{"compound": "Al3As2InP2", "space_group": "Amm2", "system": "neutral missing Al atom (V_Al) (site 1 of 2), 32-site supercell", "method": "DD-RSH-CAM", "remark": "doubtful: the run may have ended in a false, metastable or unconverged electronic or spin state", "calculated largest eigenvalue gap in the neighborhood of the Fermi level [eV]": 0.437, "calculated E_LUMO − E_HOMO [eV]": 0.000, "net μ_spin per cell [Bohr magnetons]": 0.250, "maximum site-projected spin moment [Bohr magnetons]": 0.040}
{"compound": "Ba2ClInO3(100) surface", "space_group": "P4/nmm", "system": "slab thickness = 6.3 Å", "method": "SevenNet-0 (machine-learned potential)", "surface energy γ [J/m^2]": 0.70}